{"formula": "TiTaNiAu", "sg": "P4mm", "xc": "DFT (PBEsol)", "lowest optical phonon at the zone centre (negative if imaginary) [cm⁻¹]": 110.7}
{"formula": "Sc5CoNi4", "sg": "P4/mmm", "xc": "DFT (PBEsol)", "lowest optical phonon at the zone centre (negative if imaginary) [cm⁻¹]": 63.67}
{"formula": "K2CaBr4", "sg": "C2/m", "xc": "DFT (PBEsol)", "lowest optical phonon at the zone centre (negative if imaginary) [cm⁻¹]": 46.06}
{"formula": "BaCuCrTe3", "sg": "P2_1/m", "xc": "MACE-MPA-0 (machine-learned potential)", "lowest optical phonon at the zone centre (negative if imaginary) [cm⁻¹]": 35.05}
{"formula": "Co2Pd3Ni4", "sg": "C2/m", "xc": "EAM (force field)", "lowest optical phonon at the zone centre (negative if imaginary) [cm⁻¹]": 123.3}
{"formula": "Al2B2N3As", "sg": "Cm", "xc": "PET-OMAD-S (machine-learned potential)", "lowest optical phonon at the zone centre (negative if imaginary) [cm⁻¹]": 71.28}
{"formula": "TiNbAlN", "sg": "P-6m2", "xc": "DFT (PBEsol)", "lowest optical phonon at the zone centre (negative if imaginary) [cm⁻¹]": 90.09}
{"formula": "FeCo8Ni3", "sg": "P-31m", "xc": "MEAM (force field)", "lowest optical phonon at the zone centre (negative if imaginary) [cm⁻¹]": 107.2}
{"formula": "MgZrPtAg", "sg": "F-43m", "xc": "DFT (PBEsol)", "lowest optical phonon at the zone centre (negative if imaginary) [cm⁻¹]": 74.07}
{"formula": "MgZrPtPd", "sg": "F-43m", "xc": "DFT (PBEsol)", "lowest optical phonon at the zone centre (negative if imaginary) [cm⁻¹]": 82.67}
{"formula": "SrPt2In3", "sg": "Cmcm", "xc": "PET-MAD-S 1.6 (machine-learned potential)", "lowest optical phonon at the zone centre (negative if imaginary) [cm⁻¹]": 51.52}
{"formula": "FeCoNi3", "sg": "I4mm", "xc": "MEAM (force field)", "lowest optical phonon at the zone centre (negative if imaginary) [cm⁻¹]": 104.2}
{"formula": "TiVMo2N4", "sg": "P3m1", "xc": "DFT (PBEsol)", "lowest optical phonon at the zone centre (negative if imaginary) [cm⁻¹]": 147.1}
{"formula": "Ga3Al2N3P2", "sg": "R3m", "xc": "PET-MAD-S 1.6 (machine-learned potential)", "lowest optical phonon at the zone centre (negative if imaginary) [cm⁻¹]": 66.05}
{"formula": "Pb2Sn2S3Se", "sg": "R-3m", "xc": "DFT (PBEsol)", "lowest optical phonon at the zone centre (negative if imaginary) [cm⁻¹]": 39.58}
{"formula": "Ca3Pt4Si2", "sg": "C2/m", "xc": "SevenNet-0 (machine-learned potential)", "lowest optical phonon at the zone centre (negative if imaginary) [cm⁻¹]": 47.40}